Computed values

Sb on Sn's site in free-standing monolayer SnSe (puckered) was studied in dielectric-dependent range-separated hybrid r²SCAN, where its charge state with the lowest formation energy at midgap E<sub>F</sub> equals 1 e, its upper end of the range of stable charges equals 1 e and its stable charge state, min. equals -1 e.
Si on B's site beside a vacancy of N in free-standing monolayer h-BN was studied in DFT-HSE06, where its charge state with the lowest formation energy at midgap E<sub>F</sub> equals 0.00 e, its upper end of the range of stable charges equals 1 e and its stable charge state, min. equals -1 e.
Within rev-vdW-DF2, Ir substituting for Pd in freestanding pentagonal-structured monolayer PdS<sub>2</sub> is found to have a charge state with the lowest formation energy at midgap E<sub>F</sub> of 0.00 e.
an adatom of Se on free-standing monolayer WSe2 (2H) under 2% biaxial compression was studied in dielectric-dependent range-separated hybrid r²SCAN, where its charge state with the lowest formation energy at midgap E<sub>F</sub> equals 0.00 e, its upper end of the range of stable charges equals 0.00 e and its stable charge state, min. equals -1 e.
freestanding 1T-PtSe<sub>2</sub> monolayer with one Pt vacancy was studied in rev-vdW-DF2, where its charge state with the lowest formation energy at midgap E<sub>F</sub> equals 0.00 e.
Au on Mo's site in free-standing monolayer 2H-MoS2 was studied in r²SCAN+rVV10, where its charge state with the lowest formation energy at midgap E<sub>F</sub> equals 0.00 e.
S on W's site in free-standing monolayer WSSe (Janus 2H) was studied in DFT-HSE06, where its charge state with the lowest formation energy at midgap E<sub>F</sub> equals 0.00 e, its upper end of the range of stable charges equals 1 e and its stable charge state, min. equals -1 e.
P on As's site in free-standing monolayer arsenene (buckled honeycomb) was studied in r²SCAN+rVV10, where its charge state with the lowest formation energy at midgap E<sub>F</sub> equals 0.00 e.
Ge on Sn's site in free-standing monolayer SnS (puckered) was studied in DFT-HSE06, where its charge state with the lowest formation energy at midgap E<sub>F</sub> equals 0.00 e, its upper end of the range of stable charges equals 2 e and its stable charge state, min. equals 0.00 e.
interstitial Ti inside the layer in free-standing monolayer 2H-MoTe2 was studied in rev-vdW-DF2, where its charge state with the lowest formation energy at midgap E<sub>F</sub> equals 0.00 e.
Within rev-vdW-DF2, aluminum adatom on free-standing single-layer 1T-HfSe<sub>2</sub> is found to have a charge state with the lowest formation energy at midgap E<sub>F</sub> of 1 e.
Within rev-vdW-DF2, chlorine adatom on free-standing single-layer 1T-ZrSe<sub>2</sub> is found to have a charge state with the lowest formation energy at midgap E<sub>F</sub> of -1 e.